DFT results

SiMe4 adsorbed on fluorinated rutile TiO2(110), with 5.2 terminal F and 5.2 bridging F per nm², molecular adsorption, coverage 0.87 nm⁻²
functional: r2SCAN+rVV10
remark: not checked against measurements; depends on the slab's thickness; the surface is metastable, as it has a lower form
ΔE_ads (negative means binding): -0.36 eV

AlH3(N(CH3)3) adsorbed on Ru(0001) precovered with 9.8 O per nm², 1.02 nm² of surface per periodic cell
functional: rev-vdW-DF2
remark: this method missed its lab check on clean surfaces; it may split as it lands
binding energy to the surface (negative if bound): -3.64 eV
shift in adsorption energy vs. the clean surface (positive if weaker): 0.52 eV

atomic I adsorbed on Al-terminated θ-CuAl2(001) precovered with 15.7 Al per nm², 1.46 nm² of surface per periodic cell
functional: r2SCAN+rVV10//rev-vdW-DF2
remark: the same calculation in rev-vdW-DF2 missed its lab check on clean surfaces
binding energy to the surface (negative if bound): -2.85 eV
shift in adsorption energy vs. the clean surface (positive if weaker): 0.13 eV

PH3 on clean Re(0001), molecular adsorption, coverage 0.95 nm⁻²
functional: r2SCAN+rVV10
remark: this method missed its lab check; at best metastable, as a reacted form is lower in r2SCAN+rVV10
ΔE_ads (negative means binding): -1.69 eV

EtOH adsorbed on bare Si(111), with adatoms and rest atoms (2×2), molecular adsorption, coverage 0.65 nm⁻²
functional: r2SCAN+rVV10
remark: this method missed its lab check
ΔE_ads (negative means binding): -0.67 eV

AlEt3 adsorbed on α-cristobalite SiO2(101) with 4.9 F per nm², molecular adsorption, coverage 0.61 nm⁻²
functional: rev-vdW-DF2//r2SCAN+rVV10
remark: not checked against measurements; counts from the monomer, though the vapour can be largely dimers
ΔE_ads (negative means binding): -0.56 eV

RuCp2 adsorbed on fluorinated rutile GeO2(110), with 5.6 terminal F and 5.6 bridging F per nm², coverage 0.93 per nm², intact
functional: RPBE-D3//r2SCAN+rVV10
remark: not checked against measurements; the gap nearly closes, so it's sensitive to the cell and method; depends on the slab's thickness
ΔE_ads (negative means binding): -1.09 eV

SiBr3CH3 adsorbed on silicon-terminated ZrSi2(021) (lattice axes c < a < b)
functional: r2SCAN+rVV10//rev-vdW-DF2
remark: the same calculation in rev-vdW-DF2 missed its lab check
binding energy to the surface (negative if bound): -0.51 eV
formation energy w.r.t. CH4(g) + SiH4(g) + HBr(g) + H2(g): -2.86 eV

ClF3 on C-type (bixbyite) In2O3(111) after fluorination to 3.4 bridging F per square nanometre, molecular adsorption, coverage 0.56 nm⁻²
functional: RPBE-D3//r2SCAN+rVV10
remark: not checked against measurements; partly dissociated, with a bond stretched by over 18%; at best metastable, as a reacted form is lower in r2SCAN+rVV10
ΔE_ads (negative means binding): -1.08 eV

SiH4 adsorbate on Ir(211) precovered with acetylacetonate (acac) at an areal density of 1.6 nm⁻², 1.82 nm² cell, acac: acetylacetonate
functional: optB88-vdW//rev-vdW-DF2
remark: the same calculation in rev-vdW-DF2 missed its lab check on clean surfaces; the layer rearranges into a lower form than its reference; it may split as it lands; the search may have missed a lower arrangement of the layer
binding energy to the surface (negative if bound): -0.32 eV

Ru(EtCp)2 adsorbed on amorphous HfO2 with 6.7 F per nm², molecular adsorption, coverage 0.84 nm⁻²
functional: rev-vdW-DF2//r2SCAN+rVV10
remark: not checked against measurements; one small patch, and a learned potential made the glass; the surface is metastable, as it has a lower form
ΔE_ads (negative means binding): -1.11 eV

Al(dmap)Cl2 adsorbed on Al-terminated NiAl(100), dmap: 1-dimethylamino-2-propoxide
functional: rev-vdW-DF2
remark: this method missed its lab check
binding energy to the surface (negative if bound): -2.62 eV
formation energy referenced to solid Al and gaseous CH4, H2O, NH3, HCl and H2: -2.13 eV

atomically adsorbed chlorine on Br-covered NbSi2(10-12) (Si-terminated, initial Br coverage 6.5 per nm²), 1.53 nm² of surface per periodic cell
functional: RPBE//rev-vdW-DF2
remark: the same calculation in rev-vdW-DF2 missed its lab check on clean surfaces; the surface itself rearranges
binding energy to the surface (negative if bound): -2.32 eV
shift in adsorption energy vs. the clean surface (positive if weaker): 0.90 eV

CF2 adsorbed on AlN(10-10), with one OH on each top Al and one H on each top N, coverage 1.08 per nm², intact
functional: HSE06-D3//r2SCAN+rVV10
remark: not checked against measurements; the surface is metastable, as it has a lower form; at best metastable, as a reacted form is lower in r2SCAN+rVV10
ΔE_ads (negative means binding): -0.45 eV

CO on Ge(111) whose top Ge atoms each carry one H, molecular adsorption, coverage 0.80 nm⁻²
functional: rev-vdW-DF2//r2SCAN+rVV10
remark: not checked against measurements
ΔE_ads (negative means binding): -0.07 eV

CH3OH on Me-amd-precovered Rh(111) (2.5 Me-amd/nm²), 1.57 nm² cell, Me-amd: N,N'-dimethylacetamidinate
functional: r2SCAN+rVV10//rev-vdW-DF2
remark: the same calculation in rev-vdW-DF2 missed its lab check on clean surfaces; the slab's lower magnetic state isn't used
binding energy to the surface (negative if bound): -0.82 eV